Calculated properties

A C atom (in C6H5CoO; bonded to H, 2 C and Co; one of 5 alike) of the adsorbed product of the step CoCp(CO)2 → Co(C5H5)(CO)* + CO* on clean (111) surface of rhodium (1.01 nm⁻² coverage) was studied in r²SCAN ΔSCF on r²SCAN+rVV10 geometries (remark: not checked against measurements; the product may have lower forms), where its initial-state part of the C 1s shift (relative to C bonded to H, 2 C and Co in gaseous CoCp(CO)2, after adding the adsorbate-free surface's work function) equals 0.81 eV.